Relaxed structures from a DFT study of S on O's site near the interface of amorphous HfO2 on monolayer MoS2

They can include metastable forms and reference structures, such as a clean host or a free molecule. Learned potentials proposed many of the starting structures, and made any amorphous part.

A periodic cell (H8Hf46Mo16O95S33, charge +4), relaxed in HSE06+D3(BJ):
198
Lattice="12.6898 0 0 0 10.9897 0 0 0 19.6023" pbc="T T T"
S 7.734 1.486 1.532
S 6.153 4.215 1.544
S 1.403 6.979 1.534
S 4.556 6.995 1.544
S 7.744 6.979 1.515
S 10.927 6.966 1.519
S 2.988 9.747 1.536
S 9.338 9.743 1.527
S 12.522 9.74 1.52
S 1.4 1.486 1.56
S 4.555 1.493 1.553
S 10.926 1.497 1.568
S 2.98 4.224 1.572
S 9.35 4.218 1.552
S 12.514 4.22 1.554
S 6.153 9.755 1.556
Mo 10.934 8.807 3.043
Mo 2.981 0.573 3.095
Mo 6.152 0.582 3.086
Mo 9.319 0.574 3.072
Mo 12.507 0.559 3.088
Mo 1.399 3.313 3.108
Mo 4.573 3.317 3.094
Mo 7.746 3.317 3.07
Mo 10.927 3.325 3.105
Mo 2.989 6.067 3.083
Mo 6.161 6.067 3.058
Mo 9.328 6.068 3.06
Mo 12.511 6.062 3.073
Mo 1.406 8.812 3.065
Mo 4.572 8.824 3.074
Mo 7.741 8.809 3.052
S 1.383 1.47 4.622
S 4.57 1.487 4.633
S 7.735 1.494 4.615
S 10.895 1.471 4.635
S 3.002 4.244 4.641
S 6.169 4.247 4.607
S 9.321 4.249 4.614
S 12.508 4.252 4.632
S 1.406 6.985 4.611
S 4.589 6.989 4.597
S 7.742 6.988 4.59
S 10.911 6.986 4.585
S 2.983 9.72 4.617
S 6.165 9.726 4.612
S 9.333 9.701 4.563
S 12.512 9.703 4.594
H 8.868 10.281 6.673
H 11.448 7.456 6.911
H 8.943 3.375 6.995
O 2.496 1.956 7.266
H 6.371 5.286 7.374
O 12.241 7.561 7.45
O 9.083 10.889 7.388
O 12.061 2.619 7.506
O 3.694 6.597 7.458
O 11.855 10.704 7.497
Hf 10.689 1.279 7.555
O 1.583 4.741 7.647
O 6.844 6.112 7.551
O 8.96 2.872 7.824
O 4.331 9.756 7.832
O 5.41 3.855 7.88
Hf 3.621 4.745 8.144
O 1.92 9.726 8.062
Hf 3.104 0.433 8.338
O 11.101 5.145 8.269
O 7.54 9.062 8.312
O 5.245 1.02 8.36
Hf 1.103 2.824 8.373
Hf 12.659 9.296 8.52
Hf 0.186 5.854 8.61
Hf 3.331 8.126 8.571
Hf 6.608 2.55 8.712
Hf 5.975 10.149 8.901
Hf 7.177 7.159 9.1
O 1.406 7.447 9.097
O 1.157 1.08 9.391
O 9.045 6.478 9.411
Hf 9.117 10.116 9.364
O 10.251 0.892 9.477
O 3.001 3.243 9.518
Hf 9.71 4.523 9.468
O 5.296 8.008 9.506
O 10.665 8.862 9.498
O 7.481 0.616 9.637
O 7.741 4.008 9.78
O 0.614 4.291 10.022
O 3.525 5.689 9.967
O 3.309 0.07 10.364
O 0.495 9.593 10.527
O 5.841 2.598 10.581
O 10.964 3.292 10.614
O 12.178 6.765 10.632
O 8.244 8.677 10.684
O 3.183 8.27 10.789
O 6.54 6.159 10.874
O 5.94 10.189 10.93
Hf 9.999 7.396 10.961
Hf 1.18 7.837 11.163
Hf 1.244 0.495 11.264
Hf 2.801 4.035 11.314
O 10.233 5.436 11.313
Hf 4.633 6.718 11.298
Hf 10.322 1.639 11.441
O 9.683 10.596 11.55
Hf 6.653 1.06 11.584
Hf 6.829 4.206 11.591
Hf 12.144 4.791 11.69
O 8.315 2.224 11.811
Hf 4.057 10.004 11.857
O 4.727 4.6 11.985
O 1.498 5.541 11.994
O 1.915 2.287 12.116
O 12.136 0.804 12.164
O 5.336 8.383 12.543
O 10.813 8.607 12.623
Hf 7.354 8.918 12.557
O 2.195 10.209 12.591
O 8.591 7.283 12.677
O 4.87 0.563 12.829
S 9.848 9.845 12.941
O 8.269 4.616 12.975
O 3.465 6.826 13.03
O 0.905 7.973 13.12
O 7.297 10.868 13.213
O 6.327 2.844 13.311
O 12.395 3.526 13.301
O 10.127 1.807 13.44
O 12.132 5.974 13.576
O 2.924 4.05 13.697
O 5.934 5.836 13.966
Hf 1.804 6.073 14.009
Hf 8.515 2.925 14.149
Hf 1.406 2.719 14.162
Hf 11.596 0.64 14.263
Hf 4.909 4.066 14.308
Hf 8.018 6.233 14.337
Hf 1.562 9.51 14.425
Hf 4.823 7.501 14.472
Hf 11.647 7.718 14.511
O 6.965 8.216 14.523
O 1.304 0.597 14.63
Hf 5.916 0.732 14.587
O 12.206 9.692 14.587
O 3.497 9.076 14.871
O 9.985 6.1 15.017
O 4.6 2.155 15.167
Hf 11.505 4.607 15.175
O 0.958 4.582 15.304
O 1.078 7.59 15.348
O 7.499 1.692 15.447
O 7.681 4.444 15.377
O 3.446 6.055 15.391
O 12.411 2.139 15.46
O 10.025 3.276 15.532
O 10.277 0.525 15.707
O 10.061 8.606 15.713
O 5.585 10.209 15.764
O 2.219 2.559 16.148
O 11.898 6.55 16.312
O 5.22 4.329 16.392
O 7.859 6.84 16.447
O 5.134 7.671 16.469
Hf 6.997 8.774 16.65
O 1.608 9.699 16.624
Hf 1.255 0.777 16.82
Hf 3.843 9.516 16.924
O 8.083 10.421 16.884
Hf 11.144 2.105 17.127
Hf 4.201 2.447 17.135
Hf 10.046 7.037 17.057
O 11.775 4.12 17.178
Hf 7.203 4.924 17.244
Hf 10.261 10.143 17.204
O 12.066 0.158 17.341
Hf 1.179 3.986 17.317
Hf 0.785 7.762 17.333
O 3.267 0.51 17.379
Hf 7.718 1.418 17.449
Hf 3.76 6.034 17.391
O 1.545 5.942 17.773
O 2.943 7.921 17.82
O 5.792 1.545 17.86
O 11.57 8.431 17.87
O 7.925 3.303 17.967
O 3.202 4.058 17.976
O 9.689 1.077 18.138
O 0.486 2.237 18.081
O 8.911 8.506 18.143
O 9.09 5.59 18.193
O 5.605 9.317 18.188
O 5.629 5.823 18.414
H 9.457 4.894 18.747
H 5.803 9.988 18.849
H 8.856 8.416 19.101
H 5.775 6.306 19.235

A periodic cell (H8Hf46Mo16O95S33, charge +3, net moment 1 μB), relaxed in HSE06+D3(BJ):
198
Lattice="12.6898 0 0 0 10.9897 0 0 0 19.6023" pbc="T T T"
S 7.702 1.443 1.525
S 6.12 4.177 1.544
S 9.321 4.175 1.542
S 12.494 4.177 1.546
S 1.383 6.932 1.533
S 7.71 6.933 1.515
S 10.902 6.918 1.51
S 2.97 9.703 1.538
S 9.308 9.7 1.526
S 12.502 9.693 1.507
S 1.381 1.443 1.553
S 4.531 1.45 1.556
S 10.905 1.453 1.556
S 2.956 4.182 1.577
S 4.524 6.955 1.563
S 6.12 9.704 1.556
Mo 7.711 8.763 3.05
Mo 10.912 8.761 3.029
Mo 2.955 0.53 3.095
Mo 6.127 0.535 3.086
Mo 9.293 0.533 3.06
Mo 12.485 0.512 3.075
Mo 1.373 3.267 3.106
Mo 4.548 3.273 3.099
Mo 7.719 3.275 3.064
Mo 10.902 3.283 3.092
Mo 2.96 6.022 3.092
Mo 6.133 6.023 3.066
Mo 9.302 6.023 3.052
Mo 12.486 6.018 3.066
Mo 1.382 8.767 3.059
Mo 4.545 8.781 3.086
S 9.313 9.655 4.544
S 1.354 1.422 4.619
S 4.545 1.441 4.635
S 10.873 1.426 4.609
S 7.715 1.451 4.609
S 2.97 4.196 4.646
S 6.148 4.2 4.609
S 9.299 4.204 4.607
S 12.479 4.208 4.625
S 1.373 6.943 4.612
S 4.56 6.943 4.611
S 7.722 6.943 4.59
S 10.885 6.943 4.577
S 2.951 9.679 4.621
S 6.144 9.684 4.619
S 12.486 9.656 4.579
H 8.932 10.177 6.621
H 11.369 7.397 6.947
H 9.055 3.399 7.157
O 2.43 1.957 7.252
H 6.32 5.358 7.339
O 9.164 10.8 7.314
O 12.087 2.564 7.378
O 11.927 10.616 7.361
Hf 10.754 1.179 7.484
O 6.721 6.226 7.485
O 3.625 6.585 7.498
O 12.162 7.482 7.487
O 1.515 4.731 7.678
O 5.307 3.828 7.772
O 4.299 9.731 7.828
O 9.015 2.818 7.931
Hf 3.577 4.716 8.149
O 1.895 9.69 8.081
Hf 3.074 0.432 8.317
O 5.125 1.03 8.302
O 7.498 9.012 8.315
Hf 1.052 2.806 8.369
O 11.063 4.98 8.507
Hf 12.629 9.252 8.519
Hf 3.301 8.123 8.605
Hf 6.547 2.552 8.665
Hf 0.112 5.815 8.674
Hf 5.96 10.186 8.855
Hf 7.159 7.089 9.136
O 1.351 7.427 9.129
O 7.461 0.653 9.249
Hf 9.084 10.088 9.324
O 10.474 0.743 9.392
O 1.093 1.066 9.383
O 2.989 3.202 9.52
O 9.034 6.367 9.464
O 10.654 8.841 9.538
O 7.46 4.275 9.564
O 5.275 8.006 9.567
Hf 9.583 4.327 9.652
O 3.581 5.612 10.018
O 0.716 4.294 10.105
O 3.264 0.099 10.337
O 0.44 9.595 10.515
O 5.951 2.468 10.562
O 11.15 3.222 10.637
O 8.255 8.573 10.628
O 12.128 6.73 10.676
O 3.146 8.232 10.808
O 6.003 10.345 10.897
O 8.599 2.622 11.044
O 6.507 6.183 10.974
Hf 9.977 7.318 10.963
Hf 1.236 0.468 11.246
Hf 1.148 7.855 11.184
O 8.948 10.956 11.233
Hf 10.371 1.541 11.289
Hf 2.735 4.035 11.291
Hf 4.62 6.737 11.32
Hf 7.197 1.052 11.446
O 10.203 5.338 11.427
Hf 6.799 4.141 11.524
Hf 12.132 4.755 11.718
Hf 4.109 10.078 11.816
O 1.493 5.635 11.989
O 1.858 2.282 12.112
O 4.767 4.493 12.126
O 12.115 0.76 12.188
O 5.354 8.44 12.508
Hf 7.394 8.941 12.464
O 2.172 10.121 12.504
O 8.593 7.262 12.67
O 10.813 8.53 12.72
O 6.807 2.392 13.05
O 8.128 4.604 13.026
O 4.575 0.46 13.067
O 3.529 6.799 13.104
O 0.879 7.995 13.152
S 9.822 9.703 13.172
O 7.224 10.816 13.204
O 9.862 1.716 13.291
O 12.335 3.516 13.381
O 2.764 4.131 13.641
O 12.179 6.004 13.632
Hf 1.758 6.099 14.002
O 5.943 5.912 14.083
Hf 11.391 0.679 14.208
Hf 1.392 2.678 14.154
Hf 8.506 2.994 14.275
Hf 5.925 0.83 14.447
Hf 4.633 4.422 14.433
Hf 8.027 6.279 14.352
Hf 1.605 9.583 14.394
Hf 4.897 7.643 14.455
O 7.002 8.26 14.495
O 1.641 0.623 14.64
Hf 11.723 7.784 14.556
O 12.257 9.818 14.579
O 3.492 9.067 14.902
O 10.008 6.16 15.041
O 4.77 2.464 15.089
Hf 11.53 4.685 15.205
O 0.946 4.61 15.334
O 3.479 5.952 15.406
O 1.107 7.644 15.373
O 7.513 1.759 15.533
O 12.496 1.933 15.452
O 10.16 3.222 15.497
O 7.78 4.519 15.482
O 5.633 10.277 15.711
O 10.247 0.53 15.766
O 10.153 8.676 15.793
O 2.284 2.64 16.119
O 11.936 6.577 16.354
O 5.257 4.511 16.518
O 7.902 6.945 16.483
O 5.166 7.725 16.458
Hf 7.006 8.878 16.612
O 1.64 9.734 16.661
Hf 1.295 0.791 16.772
Hf 3.873 9.57 16.902
O 8.109 10.47 17.019
Hf 11.215 2.106 17.142
Hf 4.257 2.506 17.09
Hf 10.093 7.091 17.1
O 11.825 4.114 17.184
O 3.328 0.577 17.31
Hf 1.238 4.02 17.32
Hf 7.227 5.029 17.319
Hf 10.306 10.181 17.298
O 12.093 0.177 17.425
Hf 3.829 6.053 17.445
Hf 0.852 7.8 17.366
Hf 7.731 1.489 17.501
O 1.619 5.969 17.798
O 3.004 7.962 17.831
O 5.794 1.587 17.895
O 11.659 8.451 17.931
O 3.256 4.066 18.011
O 0.562 2.257 18.055
O 7.874 3.383 18.055
O 9.73 1.186 18.174
O 9.151 5.628 18.223
O 9.035 8.548 18.225
O 5.623 9.412 18.17
O 5.674 5.972 18.504
H 5.816 10.189 18.703
H 9.503 4.912 18.759
H 8.995 8.475 19.183
H 5.829 6.537 19.267

A periodic cell (H8Hf46Mo16O95S33, charge +2), relaxed in HSE06+D3(BJ):
198
Lattice="12.6898 0 0 0 10.9897 0 0 0 19.6023" pbc="T T T"
S 7.679 1.447 1.54
S 1.356 6.937 1.542
S 7.685 6.938 1.526
S 10.875 6.923 1.522
S 2.943 9.706 1.548
S 9.282 9.709 1.545
S 12.473 9.699 1.52
S 1.352 1.447 1.563
S 4.507 1.453 1.564
S 10.877 1.457 1.571
S 2.93 4.186 1.584
S 6.096 4.181 1.554
S 9.295 4.178 1.557
S 12.466 4.18 1.557
S 4.5 6.958 1.57
S 6.095 9.707 1.565
Mo 10.886 8.765 3.044
Mo 2.929 0.534 3.104
Mo 6.101 0.538 3.096
Mo 9.268 0.539 3.078
Mo 12.458 0.517 3.09
Mo 1.347 3.271 3.115
Mo 4.522 3.277 3.107
Mo 7.692 3.279 3.078
Mo 10.877 3.286 3.106
Mo 2.934 6.026 3.1
Mo 6.108 6.027 3.076
Mo 9.276 6.027 3.063
Mo 12.46 6.022 3.076
Mo 1.355 8.771 3.069
Mo 4.519 8.784 3.095
Mo 7.684 8.768 3.063
S 1.33 1.427 4.631
S 4.518 1.446 4.643
S 10.85 1.432 4.627
S 7.686 1.455 4.624
S 6.119 4.205 4.619
S 9.273 4.209 4.62
S 12.455 4.213 4.637
S 1.348 6.947 4.622
S 4.534 6.946 4.621
S 7.695 6.947 4.601
S 10.859 6.945 4.589
S 2.925 9.682 4.63
S 6.115 9.687 4.63
S 9.286 9.658 4.559
S 12.46 9.66 4.593
S 2.945 4.2 4.652
H 8.937 10.201 6.628
H 11.321 7.417 6.998
O 2.414 1.981 7.249
H 9.179 3.433 7.165
H 6.314 5.393 7.335
O 9.167 10.832 7.316
O 12.094 2.574 7.373
O 11.921 10.636 7.363
Hf 10.748 1.207 7.528
O 6.733 6.254 7.47
O 3.622 6.61 7.506
O 12.151 7.504 7.478
O 5.279 3.863 7.744
O 1.518 4.751 7.671
O 4.27 9.752 7.799
O 9.112 2.837 7.924
O 1.868 9.7 8.076
Hf 3.563 4.743 8.172
Hf 3.033 0.446 8.312
O 5.068 1.066 8.281
O 7.473 9.055 8.274
Hf 1.046 2.833 8.385
O 11.042 5.003 8.464
Hf 12.601 9.27 8.523
Hf 3.292 8.148 8.61
Hf 6.497 2.575 8.662
Hf 0.097 5.827 8.672
Hf 5.932 10.234 8.815
Hf 7.162 7.128 9.129
O 1.364 7.434 9.113
O 7.419 0.712 9.177
Hf 9.033 10.107 9.325
O 10.458 0.722 9.426
O 1.079 1.077 9.373
O 2.974 3.226 9.533
O 7.474 4.255 9.533
O 9.024 6.382 9.47
O 10.612 8.85 9.477
Hf 9.589 4.365 9.643
O 5.264 8.03 9.555
O 3.605 5.62 10.042
O 0.656 4.29 10.07
O 3.242 0.098 10.323
O 5.894 2.524 10.55
O 0.411 9.602 10.532
O 12.148 6.709 10.613
O 8.18 8.557 10.577
O 11.095 3.217 10.657
O 3.135 8.242 10.826
O 5.939 10.418 10.834
O 6.51 6.169 10.938
Hf 9.983 7.381 10.97
O 8.545 2.641 11.091
O 8.777 0.009 11.204
Hf 1.224 0.494 11.25
Hf 1.113 7.845 11.166
Hf 10.304 1.534 11.305
Hf 2.8 4.043 11.334
Hf 4.649 6.783 11.311
O 10.225 5.375 11.419
Hf 7.085 1.085 11.463
Hf 6.827 4.159 11.514
Hf 12.134 4.748 11.71
Hf 4.107 10.089 11.805
O 1.515 5.597 11.98
O 1.892 2.292 12.11
O 12.156 0.9 12.208
O 4.798 4.479 12.155
O 5.435 8.48 12.489
Hf 7.559 9.013 12.488
O 2.182 10.196 12.518
S 10.146 9.606 12.6
O 8.611 7.269 12.677
O 11.054 8.198 12.724
O 4.622 0.5 13.019
O 8.151 4.619 13.034
O 6.775 2.433 13.073
O 3.634 6.74 13.117
O 1.146 7.954 13.136
O 7.217 10.853 13.231
O 9.804 1.637 13.297
O 12.338 3.542 13.384
O 2.775 4.108 13.651
O 12.258 6.015 13.674
Hf 1.785 6.093 14.002
Hf 1.381 2.641 14.14
O 5.989 5.918 14.135
Hf 11.319 0.556 14.162
Hf 8.507 2.99 14.264
Hf 4.644 4.433 14.426
Hf 8.064 6.283 14.362
Hf 4.972 7.671 14.42
Hf 1.64 9.562 14.394
Hf 5.919 0.837 14.46
O 7.072 8.283 14.505
O 12.285 9.771 14.544
Hf 11.692 7.771 14.613
O 1.732 0.599 14.67
O 3.516 9.034 14.892
O 4.766 2.471 15.1
O 10.038 6.162 15.055
Hf 11.555 4.675 15.194
O 0.96 4.578 15.345
O 12.484 1.825 15.38
O 3.474 5.919 15.427
O 1.08 7.631 15.389
O 7.518 1.76 15.539
O 10.179 3.199 15.46
O 7.824 4.515 15.497
O 5.64 10.264 15.703
O 10.236 0.479 15.771
O 10.164 8.654 15.849
O 2.281 2.615 16.121
O 11.943 6.521 16.424
O 5.197 7.727 16.443
O 5.278 4.503 16.533
O 7.922 6.941 16.51
Hf 7.022 8.87 16.609
O 1.664 9.701 16.668
Hf 1.312 0.753 16.755
Hf 3.887 9.536 16.896
Hf 11.23 2.062 17.085
Hf 4.258 2.478 17.089
O 8.111 10.457 17.079
O 11.836 4.057 17.162
Hf 10.114 7.065 17.15
O 3.343 0.551 17.315
Hf 1.244 3.989 17.315
Hf 7.228 5.023 17.318
Hf 10.314 10.158 17.327
O 12.102 0.134 17.417
Hf 3.838 6.018 17.443
Hf 0.864 7.762 17.377
Hf 7.745 1.489 17.5
O 1.639 5.934 17.823
O 3.029 7.928 17.832
O 5.803 1.555 17.89
O 0.564 2.218 18.031
O 3.27 4.031 18.02
O 11.69 8.424 17.972
O 7.849 3.378 18.086
O 9.748 1.2 18.167
O 9.159 5.596 18.248
O 5.628 9.426 18.17
O 9.072 8.527 18.277
O 5.682 5.98 18.514
H 5.814 10.261 18.615
H 9.495 4.851 18.753
H 5.843 6.591 19.237
H 9.025 8.467 19.235

A periodic cell (H8Hf46Mo16O95S33, charge +2), relaxed in HSE06+D3(BJ):
198
Lattice="12.6898 0 0 0 10.9897 0 0 0 19.6023" pbc="T T T"
S 1.495 1.427 1.544
S 7.807 1.428 1.525
S 11.011 1.434 1.538
S 9.427 4.156 1.537
S 12.607 4.16 1.533
S 1.5 6.912 1.53
S 7.813 6.916 1.518
S 11.013 6.898 1.496
S 3.084 9.685 1.541
S 9.419 9.685 1.512
S 12.617 9.675 1.495
S 4.642 1.437 1.564
S 3.075 4.169 1.575
S 6.229 4.166 1.552
S 4.643 6.944 1.575
S 6.231 9.694 1.566
Mo 9.414 6.007 3.043
Mo 11.024 8.743 3.014
Mo 3.063 0.513 3.096
Mo 6.239 0.523 3.093
Mo 9.407 0.517 3.051
Mo 12.591 0.498 3.062
Mo 1.484 3.252 3.096
Mo 4.657 3.26 3.106
Mo 7.829 3.258 3.065
Mo 11.014 3.261 3.078
Mo 3.071 6.007 3.095
Mo 6.245 6.008 3.078
Mo 12.597 5.999 3.056
Mo 1.492 8.749 3.055
Mo 7.826 8.748 3.05
Mo 4.657 8.767 3.095
S 9.435 9.64 4.533
S 1.456 1.408 4.612
S 4.651 1.426 4.641
S 7.835 1.434 4.609
S 10.985 1.412 4.603
S 3.072 4.178 4.645
S 6.261 4.18 4.619
S 9.418 4.189 4.593
S 12.588 4.188 4.614
S 1.477 6.926 4.609
S 4.669 6.927 4.621
S 7.841 6.928 4.594
S 10.997 6.926 4.563
S 12.591 9.644 4.57
S 3.054 9.662 4.622
S 6.26 9.67 4.624
H 9.209 10.098 6.605
H 11.389 7.451 6.945
H 9.435 3.487 6.984
O 2.404 2 7.279
O 11.988 10.722 7.345
O 9.287 10.759 7.298
O 12.095 2.6 7.374
H 6.266 5.356 7.397
O 12.205 7.584 7.437
O 3.635 6.62 7.485
Hf 10.743 1.244 7.592
O 6.779 6.164 7.554
O 1.535 4.776 7.665
O 9.295 2.953 7.779
O 5.28 3.928 7.815
O 4.263 9.789 7.783
O 1.873 9.705 8.058
Hf 3.54 4.782 8.216
O 11.06 5.176 8.195
Hf 2.962 0.466 8.356
O 4.934 1.147 8.387
Hf 1.02 2.871 8.401
O 7.49 9.072 8.357
Hf 12.607 9.334 8.475
Hf 0.126 5.877 8.635
Hf 3.318 8.156 8.593
Hf 6.402 2.559 8.733
Hf 5.93 10.344 8.709
O 7.399 0.776 8.757
Hf 7.17 7.183 9.123
O 1.407 7.449 9.117
O 9.045 6.469 9.301
Hf 8.993 10.165 9.327
O 1.062 1.111 9.399
Hf 9.679 4.475 9.394
O 10.599 8.908 9.44
O 10.408 0.743 9.481
O 5.257 7.945 9.526
O 2.899 3.282 9.589
O 7.695 3.96 9.713
O 0.367 4.276 9.951
O 3.547 5.67 10.066
O 3.188 0.11 10.385
O 0.427 9.66 10.483
O 12.187 6.76 10.591
O 5.863 2.519 10.656
O 10.76 3.185 10.685
O 5.843 10.456 10.693
Hf 10.069 7.403 10.825
O 3.177 8.29 10.807
O 8.267 8.52 10.774
O 6.626 6.147 10.917
O 8.462 0.169 11.036
Hf 1.133 7.952 11.13
O 10.178 5.439 11.217
Hf 1.205 0.515 11.28
Hf 4.723 6.768 11.279
Hf 2.91 4.023 11.427
Hf 10.116 1.478 11.456
Hf 6.894 4.173 11.622
Hf 6.736 1.036 11.729
Hf 12.044 4.746 11.691
Hf 4.079 10.038 11.802
O 8.263 2.469 11.945
O 4.829 4.579 12.047
O 1.902 2.277 12.148
O 1.456 5.334 12.058
O 12.124 0.872 12.196
O 11.116 8.601 12.307
O 5.505 8.478 12.479
O 2.165 10.139 12.546
Hf 7.648 8.971 12.701
S 10.121 9.866 12.742
O 4.92 0.501 12.893
O 3.602 6.801 13.012
O 8.254 4.701 13.086
O 9.005 7.413 13.097
O 1.13 7.793 13.083
O 12.287 3.553 13.341
O 6.334 2.812 13.418
O 7.312 10.841 13.392
O 10.002 1.603 13.471
O 11.773 6.047 13.459
O 2.966 3.958 13.716
O 5.953 5.856 14.046
Hf 1.931 6.053 13.995
Hf 1.322 2.688 14.125
Hf 11.568 0.463 14.241
Hf 8.499 2.91 14.169
Hf 10.937 7.762 14.269
Hf 4.905 4.099 14.402
Hf 4.893 7.582 14.431
Hf 1.534 9.353 14.389
Hf 7.948 6.195 14.487
O 1.209 0.482 14.588
O 6.994 8.213 14.569
O 12.159 9.445 14.612
Hf 5.904 0.74 14.68
O 3.547 9.145 14.823
Hf 11.486 4.702 15.084
O 4.584 2.159 15.232
O 0.93 4.597 15.229
O 9.861 6.04 15.24
O 3.598 5.9 15.339
O 12.391 2.033 15.432
O 1.501 7.477 15.383
O 7.513 1.685 15.544
O 10.065 3.273 15.464
O 7.646 4.392 15.489
O 10.264 0.423 15.726
O 9.764 8.598 15.861
O 5.619 10.208 15.854
O 2.166 2.531 16.096
O 11.893 6.763 16.073
O 5.108 7.69 16.446
O 5.225 4.282 16.508
O 7.729 6.792 16.564
O 1.58 9.668 16.586
Hf 7.007 8.761 16.73
Hf 1.19 0.739 16.756
Hf 3.817 9.485 16.902
Hf 11.127 2.136 17.054
O 11.748 4.202 17.11
Hf 10.084 7.029 17.148
O 8.037 10.437 17.118
Hf 4.138 2.413 17.172
Hf 1.136 3.99 17.248
Hf 0.753 7.749 17.185
Hf 7.148 4.905 17.343
Hf 10.207 10.158 17.285
O 12.043 0.132 17.378
O 3.208 0.489 17.373
Hf 3.729 6.023 17.357
Hf 7.679 1.446 17.537
O 1.489 5.939 17.727
O 2.945 7.898 17.823
O 5.734 1.539 17.923
O 11.521 8.39 17.9
O 0.417 2.262 18.018
O 3.128 4.045 17.962
O 9.698 1.151 18.132
O 7.871 3.31 18.14
O 8.856 8.434 18.236
O 5.563 9.263 18.238
O 9.093 5.576 18.254
O 5.538 5.848 18.462
H 9.462 4.847 18.76
H 5.769 10 18.821
H 5.668 6.454 19.199
H 8.747 8.289 19.18
